Simulation summary

formula, space group, theory, remark, net moment [μB/atom]
Eu2BN2Cl, R-3m, r2SCAN, the magnetic order is undecided, 2.33
NaZnAs, P4/nmm, r²SCANh, -, 0.00
cubic MoTl2KF6, "Fm-3m, no. 225", PBE, -, 0.00
monoclinic WCr3Li2O8, "Cc, no. 9", r²SCAN+U, the magnetic order is undecided, 0.29
rhombohedral TcCrF6, "R-3, no. 148", r²SCAN+U, -, 0.12
orthorhombic CrMnY2O7, "Imma, no. 74", r²SCAN+U, -, 0.45
KBi2CuS4, Cmcm, r²SCAN+rVV10, -, 0.00
monoclinic lanthanum lutetium oxide, "P2_1/m, no. 11", HSE06, -, 0.00
CsNaCd2I6, C2, HSE06, -, 0.00
hexagonal SnAuBa, "P-62m, no. 189", PBE, -, 0.00
MnFeSi2, P21, r2SCAN, -, 0.79
tetragonal CuNiBaP4, "I-4m2, no. 119", r2SCAN, -, 0.00